Computed values

We ran r²SCAN+rVV10 on the yttrium iron telluride Y5Fe2Te2 (Cmcm) and found that its log moment slope with log volume is 0.59 and its hydrostatic bulk modulus is 62.6 GPa.
We ran r²SCAN+rVV10 on Ba4GeP4 (P4_2/nmc) and found that its quadrupole coupling size (Ge) is 1.47 MHz, its highest NQR line (Ge) is 0.245 MHz, its field gradient Vzz (P) is 9.52 ×10²¹ V/m² and its field gradient's asymmetry (P) is 0.27.
We ran r2SCAN meta-GGA on the nickel zinc arsenide NiZnAs (F-43m) and found that its bulk modulus is 115 GPa.
We ran r2SCAN meta-GGA on Hf2Au3 (I4/mmm) and found that its resistivity times mean free path along worst axis is 40.0 ×10⁻¹⁶ Ω m².
We ran r²SCAN with spin–orbit coupling on Cs2H2Te (C2/c) and found that its valence spin splitting is 0.00 meV, its valence spin splitting coefficient α is 0.00 eV Å, its conduction spin splitting is 0.00 meV and its conduction spin splitting coefficient α is 0.00 eV Å.
We ran r²SCAN+rVV10 on the barium silver antimonide BaAgSb (I4_1md) and found that its nearest neighbours (Ag–Sb) is 2.76 Å and its nearest neighbours (Ba–Sb) is 3.64 Å.
When the hafnium iridium silicide Hf2IrSi2 (Immm) is calculated with r2SCAN meta-GGA, the states at the Fermi level per eV per atom of its element (Hf 5d) is 0.77, the states at the Fermi level per eV per atom of its element (Ir 5d) is 0.63 and the states at the Fermi level per eV per atom of its element (Si 3p) is 0.12.
When (HCl)2(Br2) (P-1) is calculated with r²SCAN+rVV10, the quadrupole coupling size (Br) is 754 MHz, the highest NQR line (Br) is 378 MHz, the field gradient Vzz (Cl) is 28.3 ×10²¹ V/m², the field gradient's asymmetry (Cl) is 0.23, the quadrupole coupling size (Cl) is 55.8 MHz and the highest NQR line (Cl) is 28.2 MHz.
When the lithium phosphide LiP2 (P2_1/c) is calculated with r2SCAN meta-GGA, the volume is 18.6 Å³ per atom.
We ran r2SCAN meta-GGA on LiSrP3O9 (P-1) and found that its energy of formation is -2.64 eV per atom.
When C10H8Br2CdI2N2 (P21/c) is calculated with r²SCAN+rVV10, the volume is 15.1 Å³ per atom.
We ran r2SCAN meta-GGA on the Zr-Cr-Al compound Zr2CrAl3 (P6_3/mmc) and found that its energy of formation is -0.47 eV per atom.